Simulation summary

formula & symmetry & functional & volume per atom [Å³ per atom] \\
\hline
trigonal Cr$_2$AsTe$_6$ & P-31m, no. 162 & DFT (LDA) & 24.3 \\